Computed values

Crystal & Space group & Theory & Energy of formation [eV per atom] \\
\hline
GaVRu2 & I4/mmm & DFT (r2SCAN) & -0.5 \\
AlNiSi & F-43m & DFT (r2SCAN) & -0.5 \\